According to r2SCAN+rVV10, a shorted metal-ferroelectric-metal structure of Pca2_1 Hf0.5Zr0.5O2(001) with Mo(110) as top and bottom electrodes (8 cation planes, ordered alloy, bcc Mo strained to fit the film, single-domain abrupt model, P vs cubic fluorite, top-interface electrode layer of Nb instead of Mo) (remark: not checked against measurements) has a difference between the polarities in the two interfaces' mean electron barrier (polarized up minus down) of 0.03 eV, an energy difference between the polarities (polarized up minus down) of 0.43 J/m² and a voltage on the top electrode that makes both polarities equally stable (to first order) of -0.38 V. According to rev-vdW-DF2, CO(ads) on HfN(100) with Hf/N termination (remark: this method missed its lab check on binding energies) has a harmonic free energy of adsorption at 10 Pa (200 °C) of -0.06 eV, a harmonic free energy of adsorption at 10 Pa (300 °C) of 0.16 eV and a harmonic free energy of adsorption at 10 Pa (400 °C) of 0.38 eV. At the r2SCAN+rVV10 level, monoclinic (P21/c) HfO2 with La on 6.25% of the cation sites and compensating vacancies on 1.56% of the O sites (clamped to the polar phase's (111) plane at +3% biaxial strain, in its own lowest orientation, one quasi-random Hf30La2O63 cell) shows a volume per cation site of 34.27 Å³ and a mean in-plane stress (positive if tensile) of 0.8 GPa. At the B3LYP-D4/C-PCM level, the second transition state in the aqueous cleavage of the Si-O bond of Si(OH)3-OB(OH)2 (a cluster model of borosilicate glass) by HO2⁻ (keeping its O-O bond) (3 further explicit waters, etchant at 1 mol/L, associative path; at this point: Si-O breaks and H transfer) shows a Si-O distance (bond to the leaving group) of 2.498 Å and a magnitude of the imaginary frequency of 55 cm-1. At the r2SCAN on r2SCAN+rVV10 geometries level, a substrate-free SnO2 film (tetragonal rutile, P42/mnm) with (110) orientation and 6 layers of cations (unpassivated slab, 2×1 in-plane supercell, 2 Al in place of Sn and 1 missing O per 43 Å², dopants in the second cation plane) (remark: not checked against measurements) shows a solution energy (taking up corundum and giving off rutile SnO2) of 1.160 eV per Al and a change on doping in the vacuum-level step (face near the dopants minus far face) of 0.05 eV. At the HSE06 on r2SCAN geometries level, an O atom (bonded to 2 In and 1 Ga; 3.35 Å from the defect) at an O vacancy with one H 2.6 Å away (charge -1; as H on metal; the missing O was bonded to 3 In and 1 Ga; the metals nearest to the vacant site are In at 1.7 Å, Ga at 2.2 Å, In at 2.2 Å, Ga at 2.5 Å and Ga at 3.5 Å) in a-InGaO (In:Ga = 2:1) (remark: such values missed their lab check; a learned potential made the glass; metals trap two of the electrons, and in HSE06 such forms are almost never as stable as charge +1) shows a quadrupole coupling C_Q of ¹⁷O of 4.80 MHz. At the HSE06 ΔSCF on r2SCAN geometries level, Mg on In's site next to Sn on In's site in bixbyite In2O3 (Ia-3) (charge 0, on the In site with 6 O at 2.13 to 2.23 Å and the In site with 6 O at 2.18 Å, atom: Sn with 6 O at 2.06 to 2.11 Å, part of the defect) (remark: such values missed their lab check, which had only other elements) shows a core-level Sn 3d binding-energy shift (relative to Sn on In's site at charge +1) of -0.46 eV. According to r²SCAN, diffusion of interstitial Mg in NbB2 (P6/mmm, hexagonal) has a Bader charge of Mg (at the transition state) of 1.54 e, a magnetic moment of Mg (at the transition state) of 0 μB, a relaxation volume (at the transition state) of 21.2 Å³, a shortest Mg-B distance (at the transition state) of 1.97 Å and a shortest Mg-Nb distance (at the transition state) of 2.19 Å. At the HSE level, Al on Ga's site next to Fe on Ga's site in wurtzite GaN (P63mc) (net spin 5 μB at charge 0 and 4 μB at charge -1) (remark: such barriers missed their lab check, and real ones can be far lower) shows a classical capture barrier from the configuration-coordinate curves (electron capture at charge 0) of 0.00 eV, a Marcus capture barrier (electron capture at charge 0) of 0.00 eV, a classical capture barrier from the configuration-coordinate curves (hole capture at charge -1) of 2.09 eV and a Marcus capture barrier (hole capture at charge -1) of 2.09 eV. At the HSE level, the Sn_Si–P_Si pair in alpha-quartz SiO2 (charge 0, spin 1/2, about C1 symmetry, nucleus: O with 2 Si at 1.61 to 1.62 Å, 3.33 Å from the atom with the most spin) shows a net p spin on the atom (in its PAW sphere) of 0.008 electrons. According to B3LYP-D4/C-PCM, the second intermediate in the aqueous cleavage of the Si-H bond of SiH2(OH)-H by F⁻ (3 further explicit waters, etchant at 1 mol/L, associative path; at this point: with the bond broken and a new group on the center) has a Si-H distance (bond to the leaving group) of 4.849 Å, a Si-F distance (new bond) of 1.630 Å and an angle between the new bond and the bond to the leaving group of 69 degrees. According to transition-state theory on RPBE with r2SCAN+rVV10's prefactor, a single Sb adatom at a densely packed step edge of Au(100) (remark: the same calculation in r2SCAN+rVV10 missed its lab check on barriers) has a rate per path of hopping on the terrace (25 °C) of 0.019 s⁻¹, a rate per path of hopping on the terrace (100 °C) of 13 s⁻¹, a rate per path of hopping on the terrace (250 °C) of 21000 s⁻¹ and a rate per path of hopping on the terrace (400 °C) of 1.3e+06 s⁻¹. According to RPBE, diffusion of Au along the Σ11 (113)[1-10] symmetric tilt GB in fcc Cu (remark: the same calculation in r2SCAN missed its lab check) has a migration barrier of the pair of substitutional Au and a vacancy on Cu sites (along [1-10]) of 0.43 eV and a migration barrier of the pair of substitutional Au and a vacancy on Cu sites (along [33-2]) of 0.86 eV. According to r2SCAN+rVV10, an O vacancy with added H near the interface of amorphous Al2O3 on SnO(001) (within non-crystalline Al2O3, 1.1 Å from interface no. 1) (remark: one site in one model; a nearby site is lower; a lower state of another sort isn't counted; not checked against measurements) has a binding energy (positive if bound) relative to interstitial H 4.9 Å into the amorphous Al2O3 (Fermi level at the VBM of SnO) of 0.72 eV, a binding energy (positive if bound) relative to interstitial H 4.9 Å into the amorphous Al2O3 (Fermi level at mid-gap of SnO) of 0.72 eV and a binding energy (positive if bound) relative to interstitial H 4.9 Å into the amorphous Al2O3 (Fermi level at the CBM of SnO) of 0.72 eV. At the r2SCAN+rVV10 on r2SCAN geometries level, Fe_i in amorphous Si3N4 (mean of per-cell minimum-energy sites) (remark: not checked against measurements; a learned potential made the glass; the guest binds to a flaw of the glass in some cells) shows a transition level above valence band (+2/+1) of 1.27 eV. According to r²SCAN, an O atom (bonded to 3 In and 1 Zn; 2.59 Å from the defect) at an O vacancy holding two H (charge 0; as two H on metals; the missing O was bonded to 2 In and 1 Zn; nearest metals Zn at 2.0 Å, In at 2.2 Å, In at 2.5 Å, Zn at 2.7 Å and In at 3.5 Å) in a-InZnO (In:Zn = 5:1) (remark: such values missed their lab check; a learned potential made the glass; includes a lasting rearrangement of the glass; the sign means little, as η is near 1) has a quadrupole coupling C_Q of ¹⁷O of -0.69 MHz and a field-gradient asymmetry η of 0.96. At the r2SCAN+rVV10 level, the reaction W(CO)6 → W(CO)5* + CO* (dissociative adsorption) on clean (111) surface of Rh (slab model with a 0.99 nm² lateral cell) (remark: r2SCAN+rVV10's magnetism here may be an artefact) shows a zero-point correction to the adsorption energy before reaction of -0.06 eV and a zero-point correction to the reaction energy (from the separated reactants to the product) of -0.09 eV. According to r2SCAN on r2SCAN+rVV10 geometries, a surface O atom (bonded to 3 W, and to Ti of the adsorbate; 0.1 Å above the adsorbate-free surface's top heavy atom; one of 2 alike) beside the adsorbed product of the step Ti(NMe2)4 → Ti(NMe2)3* + NMe2* on W(110) with half a monolayer of O adsorbed at three-fold hollows in a (2×1) pattern (surface concentration Γ = 0.88 nm⁻²) (remark: the product may have lower forms) has a Bader charge of O (ground state) of -1.22 e, a Bader charge of O (with the core hole, counting its charge) of -0.81 e and a range of the initial-state O 1s shifts over the like atoms (highest less lowest) of 0.30 eV. According to GGA-PBEsol, the band of the N-C stretch of CH2 bonded to C and N (mixed with the N-C stretch of CH3 bonded to N; 2 modes per cell) at the reacting site after the step N-H* + Hf(NEtMe)4 → N-Hf(NEtMe)3* + HNEtMe on AlN(10-10) fully covered with Al–NH2 and N–H groups (one adsorbate per top-layer Al or N) (computational cell 0.9 nm² in area) (remark: not checked against measurements; the product may have lower forms; rough, from few k-points) has an infrared intensity (per cell, summed over both in-plane directions) of 110 km/mol. At the r²SCAN level, an O atom (bonded to 1 Ga and 2 Zn; 3.11 Å from the defect) at an O vacancy holding one H (charge -1; as H on metal; the missing O was bonded to 2 Ga and 1 Zn; nearest metals Ga at 1.8 Å, Ga at 1.8 Å, Zn at 2.4 Å, Zn at 3.0 Å and Zn at 3.3 Å) in a-GaZnO (Ga:Zn = 1:1) (remark: not checked against measurements; a learned potential made the glass; metals trap two of the electrons; without the cell's charged background, about 0.2 eV higher per unit of positive charge; with the core hole its sign may differ) shows an initial-state O 1s binding-energy shift (relative to its element's mean in the defect-free film) of -0.82 eV and an initial-state O 1s binding-energy shift (relative to the same atom without the defect) of -0.51 eV. At the HSE06 on r2SCAN geometries level, a Zn atom (bonded to 5 O; 3.92 Å from the defect) at an O vacancy with one H 2.7 Å away (charge -1; as H on metal; the missing O was bonded to 1 In and 3 Zn; the metals nearest to the vacant site are In at 1.4 Å, Zn at 2.2 Å, Zn at 2.4 Å, Zn at 3.0 Å and In at 3.2 Å) in amorphous InGaZnO4 (remark: such values missed their lab check; a learned potential made the glass; metals trap two of the electrons, and in HSE06 such forms are almost never as stable as charge +1; includes a lasting rearrangement of the glass) shows a quadrupole coupling C_Q of ⁶⁷Zn of 26.3 MHz. According to HSE06 on r2SCAN geometries, an O atom (bonded to 2 In and 1 Zn at 1.86 to 2.10 Å) in a-InZnO (In:Zn = 2:1) (pristine structure from quench run 6) (remark: such values missed their lab check; a learned potential made the glass) has a quadrupole coupling C_Q of ¹⁷O of 4.90 MHz. According to LAK ΔSCF on r2SCAN geometries, a Zn atom (neighbours O at 1.90, 2.02 and 2.05 Å; H at 1.60 Å; nearest metal Zn at 2.92 Å; 1.6 Å from the defect) at interstitial H (charge -1; as H on metal; nearest metals Zn at 1.6 Å, In at 2.2 Å, Zn at 2.4 Å, In at 3.1 Å and Zn at 3.1 Å) in a-InZnO (In:Zn = 1:2) (remark: not checked against measurements; a learned potential made the glass; usually not the lowest form at this charge; without the cell's charged background, about 0.2 eV higher per unit of positive charge) has a core-level Zn 2p binding-energy shift (relative to its element's mean in the defect-free film) of -0.13 eV. According to PBEsol on HSE06 geometries, the V_Si–S_C pair in 4H-SiC (P6_3mc, hexagonal) (4H polytype, charge -1, spin 1/2, on the hexagonal site of C and the quasi-cubic site of Si, about C1 symmetry, nucleus: C with 4 Si at 1.88 to 1.90 Å, 2.9 Å from the atom with the most spin) has an isotropic ¹³C hyperfine coupling a of 15.1 MHz, an axial ¹³C hyperfine coupling b (A∥ = a + 2b) of 4.49 MHz and a net spin on the atom (in its Voronoi cell) of 0.043 electrons.